| Crystal | Symmetry | System | Functional | Remark | Result |
|---|---|---|---|---|---|
| BaAgAs | P63/mmc | at 300 K | r2SCAN+rVV10 | - | median mean free path of heat-carrying phonons 29 nm; median vg of heat-carrying phonons 2.0 km s⁻¹; median heat-carrier lifetime 14 ps |
| lanthanum iron arsenide oxide | P4/nmm | 300 K | r2SCAN | - | cutoff frequency for 50% of the phonon heat transport in 100 nm grains 83 cm-1; cutoff frequency for 90% of the phonon heat transport in 100 nm grains 344 cm-1 |
| TlBSe3 | Cc | n-type conduction | r2SCAN + SOC | The undoped crystal's own electrons and holes change the coefficient by 10 μV/K or more up to 10¹⁸ per cm³ at 900 K, and the second set's often at heavier doping and lower temperature too. Those values hang on the gap, and on giving electrons and holes the same relaxation time. r2SCAN usually makes a gap too narrow. HSE06 gives these bands a gap of 1.56 eV | S at carrier concentration 1e+18 cm⁻³ and T = 300 K -432 uV/K; S at carrier concentration 1e+19 cm⁻³ and T = 300 K -243 uV/K; S at carrier concentration 1e+20 cm⁻³ and T = 300 K -93 uV/K; S at carrier concentration 1e+21 cm⁻³ and T = 300 K -35 uV/K |
| SiSe2O6 | P21/c | 600 K | r2SCAN | - | grain-interior phonon thermal conductivity parallel to a at 100 nm grain size 6.3 W m⁻¹ K⁻¹; lattice contribution to the thermal conductivity along b within one grain of size 100 nm 3.1 W m⁻¹ K⁻¹; κL ∥ c (within one 100 nm grain) 4.8 W m⁻¹ K⁻¹ |